## amorphous indium gallium oxide with an atomic In:Ga ratio of 2:1, O atom (bonded to 1 In and 2 Ga at 1.92 to 2.06 Å), defect-free, quenched sample 5
LAK on r²SCAN geometries results
remark: such values missed their lab check; a learned potential made the glass
¹⁷O NMR quadrupolar coupling parameter C_Q: 5.86 MHz

## Y<sub>2</sub>Si<sub>2</sub>O<sub>7</sub> in the amorphous state, one triplet O2 molecule, at one cell's bottleneck, in a ring of 2 Y, 3 Si and 5 O atoms, centred 1.28 Å from the nearest atom of the undisturbed glass, closest contact O to O 2.30 Å
r²SCAN+rVV10 results
remark: not checked against measurements; a learned potential made the glass; bonds of the glass change; the search can miss sites where the gas takes an electron or reacts; the gas is partly an ion, which semilocal DFT favours; a lower path may be missing
overall permeation barrier along the optimal minimum-energy path (MEP) through the glass, referenced to the isolated gas species: 2.86 eV
diffusion barrier (highest point on the lowest-barrier path through the glass, relative to the lowest-energy site): 2.68 eV
ΔZPE (permeation barrier): 0.05 eV

## gas-phase protolysis Sc(Me-amd)3 + N2H4 → Sc(Me-amd)2(NH2NH) + HMe-amd, HMe-amd: N,N'-dimethylacetamidine, Me-amd: N,N'-dimethylacetamidinate
PW6B95-D3(BJ)//ωB97X-D3(BJ) results
remark: the same calculation in ωB97M-V missed its lab check on activation energies; the saddle lies below the separated products
ΔH‡(298 K) relative to separated reactants on the singlet surface: -25.8 kJ/mol

## TS of the protolysis TiCl<sub>3</sub>F(g) + HCl(g) → TiCl<sub>4</sub>(g) + HF(g), singlet path
ωB97X-D3(BJ) results
d(H–F) of the forming bond: 1.17 Å
H–F Mayer bond order (forming bond): 0.42

## Ge<sub>4</sub>SeS<sub>3</sub> (P-1, no. 2), germanium-site magnesium (Mg<sub>Ge</sub>), an ordered alloy, on the 2i site with 3 S neighbours at a mean 2.44 Å
DFT-HSE06 results
nearest-neighbour Mg–S distance, charge state 0: 2.45 Å
off-centre displacement of the Mg atom at charge 0: 0.47 Å

## bare GeO<sub>2</sub> rutile (110), etch step *OH + *OH → *O + H2O(g) (H2O forming from OH and a neighbouring OH; once the site has reacted with 2 HF), 1.07 nm² cell
r²SCAN+rVV10 results
remark: not checked against measurements; a better way to the gas may need less; sensitive to the slab's thickness
desorption energy of the gas-phase product: 2.05 eV

## amorphous In-Ga-Zn-O (In:Ga:Zn = 4:1:1), Zn atom (bonded to 4 O at 1.90 to 2.05 Å), defect-free, quenched sample 6
r²SCAN with semicore states results
remark: such values missed their lab check; a learned potential made the glass
⁶⁷Zn quadrupole coupling constant (C_Q): -15.6 MHz

## O vacancy near the interface of SiO2 on Si3N4 (model 2), 5.4 Å into the amorphous SiO2 from interface 1, at a site bonded to 2 Si
DFT-HSE06 results
remark: one site in one model; one charge is only metastable; the carrier is trapped on other atoms nearby; its rebonding leaves an atom further out short of a bond; this method missed its lab check; includes rebonding
Franck–Condon (vertical) transition level from charge +1 to 0, above E<sub>v</sub> of a-Si<sub>3</sub>N<sub>4</sub>: 4.13 eV
reorganization energy in the final charge state, q = +1 → 0: 4.37 eV
1D configuration coordinate offset ΔQ, charge states +1/0: 16.9 amu^½ Å

## inward diffusion of O at the Si-terminated MnP-structured RhSi(011) surface, axes b < a < c, the most weakly bound atom of an adsorbed layer of 5.1 O atoms/nm² (4 per cell), with the others left on the surface, from its most stable site on the surface to that up to 2.15 Å deep
BEEF-vdW + harmonic transition-state theory on rescaled rev-vdW-DF2 geometries and vibrations results
remark: not checked against measurements; metastable, as a structure with a displaced host atom lies lower; the saddle leads to a state with a displaced host atom
log₁₀ rate constant (s⁻¹) at 200 °C: -6.1
log₁₀ rate constant (s⁻¹) at 300 °C: -2.8
log₁₀ rate constant (s⁻¹) at 400 °C: -0.5

## Q³ α-cristobalite SiO<sub>2</sub>(101) surface (4.9 SiOH nm⁻²), band of the bend of OH bonded to Si (mixed with the Si-O stretch of OH bonded to Si; motion of the slab's own bonds; the lower in wavenumber of 2 such; 4 modes per cell) at the reacting site before the step O-MoOCl3* + H2O → O-MoOCl2(OH)* + HCl (earlier: MoOCl4 binds at O-H and loses Cl as HCl), 1.6 nm² cell
r²SCAN+rVV10 results
remark: such values missed their lab check in r2SCAN+rVV10
ν̃_harm of the band's lowest-wavenumber component: 865 1/cm
ω<sub>harm</sub> (highest mode of the band): 906 1/cm
harmonic vibrational wavenumber for light polarised along the surface normal: 902 1/cm
band position (harmonic, electric vector parallel to the surface): 881 1/cm

## ZrHfO<sub>4</sub> (Pc, no. 7), hafnium-site strontium neighboring the hydrogen interstitial (Sr<sub>Hf</sub>–H<sub>i</sub>), polar orthorhombic phase, Hf and Zr in alternate (001) planes, charge 0, spin 1/2, about C1 symmetry, nucleus: Zr with 7 O at 2.02 to 2.29 Å, 4.02 Å from the atom with the most spin
r²SCAN on HSE06 geometries results
remark: this charge is never the stable one
e²qQ/h (⁹¹Zr): 24.4 MHz
spin density integrated over the atom's Voronoi cell: 0.009 electrons

## zinc blende GaAs, gallium-site osmium (Os<sub>Ga</sub>), net spin 0 μB at charge +1 and 1 μB at charge 0
DFT-HSE06 results
E(+/0) - E<sub>VBM</sub>: 0.75 eV
E<sub>CBM</sub> - E(+/0): 0.60 eV